DFT results

r2SCAN+rVV10 predicts that a two-dimensional crystal of MoSeTe (space group Pmn21) (1 monolayer) (remark: doubtful: it includes the strain energy of another functional's geometry) has an energy of formation of -0.36 eV/atom. PET-MAD-S 1.6 (machine-learned potential) predicts that the (100) surface of SnSb (space group P4/mmm) (12.4 Å film) has a surface energy of 0.30 J/m2.